crystal	space group	case	theory	remark	result	measured
In2ZnSe4	#82	+2% biaxial strain in the (001) plane, other dimensions held	PBE+D3(BJ)	-	theoretical smallest direct gap 1.046 eV	unstrained In2ZnSe4 (thiogallate, I-4): smallest direct gap = 1.82 eV (300 K, optical)
Ti3SrBa2O9	#65	-2.4% uniaxial strain along [010]	PBE	-	longest distance from Ba to its first shell of neighbours 2.844 Å; mean transverse strain 0.582 %	-
MoSSe	-	two-dimensional structure, -2% biaxial strain in its plane	r2SCAN	-	mean distance to the nearest neighbour 2.432 Å; height between the outermost atoms 3.398 Å; shortest distance from Se to its first shell of neighbours 2.514 Å; longest distance from Se to its first shell of neighbours 2.520 Å	-
In2RhLi	#225	-	PET-MAD-S 1.6 (machine-learned potential)	-	formation energy -0.5 eV/atom	-
InAg	#221	-	PBE+D3	-	formation energy 0.0 eV/atom	-
ZnCdMg2O4	#156	+2% biaxial strain in the (11-20) plane, other dimensions held	PBEsol	without LO-TO splitting	highest zone-center phonon 587 cm-1	-
ordered ZrSe1.5S0.5	-	two-dimensional structure	PET-MAD-S 1.6 (machine-learned potential)	-	formation energy -1.6 eV/atom	-
TiZrSb2Br2	-	two-dimensional structure	LDA	doubtful	density of states within about 0.2 eV of the Fermi level 0.644 states/eV per atom	-
Mo4Nb	#166	-	PET-OMAD-S (machine-learned potential)	-	lowest optical phonon at the zone centre (negative if imaginary) 64.24 cm⁻¹	-
PdGeO2	#166	+2.4% biaxial strain in the (0001) plane, other dimensions held	PBEsol	-	density of states within about 0.2 eV of the Fermi level 0.619 states/eV per atom; mean Fermi velocity 2.596 10⁵ m/s; energy relative to the unstrained cell 10.89 meV/atom; mean in-plane stress, positive in tension 6.151 GPa	-
NbScSr2O6	#87	-	r2SCAN	doubtful	hole mass (harmonic mean over directions) 2.085 m_e	-
Pb2ZrTiO6	P4/mmm	-	r2SCAN	-	volume 13 Å³/atom	-
ordered Ge0.5Si0.5O2	#119	-	rigid-ion Morse (force field)	without LO-TO splitting	highest zone-center phonon 880 cm-1	-
ZrTi2MoSi8	C222	-2.4% uniaxial strain along [001]	PBE	-	density of states within about 0.4 eV of the Fermi level 0.356 states/eV per atom; energy relative to the unstrained cell 8.969 meV/atom; uniaxial stress, positive in tension -7.974 GPa	-
TiCoAl2	Fm-3m	-	PBE	-	density 4.790 g/cm³; mean distance to the nearest neighbour 2.625 Å; lattice constant a 6.063 Å; mean distance from the Ti site to its 8 nearest neighbours 2.625 Å	-
ordered Bi2Se1.5Te1.5	#12	-	rev-vdW-DF2	-	density 7.478 g/cm³; mean distance to the nearest neighbour 2.977 Å; lattice constant a 20.46 Å; lattice constant b 4.294 Å; lattice constant c 7.399 Å; β of the conventional cell 95.92 °	-